Computed values

Ga2TeS (Fmmm) by LDA (remark: doubtful: it includes the strain energy of another functional's geometry) => formation energy -0.3 eV per atom
Ni2 Re1 Sn1 (Fm3̄m) by GGA-PBEsol => formation energy 0.3 eV per atom
Sr$_{2}$SbNbO$_{6}$ (I4/m, no. 87) by MACE-MPA-0 (machine-learned potential) => formation energy -2.6 eV per atom
PbSc$_{2}$B$_{2}$O$_{7}$ (R32, no. 155) by MACE-MPA-0 (machine-learned potential) => formation energy -2.8 eV per atom
ZrSiC$_{2}$ (P6$_{3}$mc, no. 186) by LAK (remark: doubtful: it includes the strain energy of another functional's geometry) => formation energy -0.1 eV per atom
Bi$_{2}$Se$_{3}$ (R$\bar{3}$m, no. 166) by r²SCAN => formation energy 0.1 eV per atom [experimental value: formation enthalpy -33.9 kcal/mol (298 K, free-energy function of solid estimated, Knudsen effusion)]
hexagonal NiSe by rev-vdW-DF2 => formation energy -0.3 eV per atom [experimental value: NiSe (phase not stated): formation enthalpy -14.7 kcal/mol (precipitated)]
YN (P$\bar{6}$m2, no. 187) by GGA-PBE => formation energy -1.3 eV per atom [experimental value: YN (cubic, Fm-3m): formation enthalpy -299.2 kJ/mol (298 K)]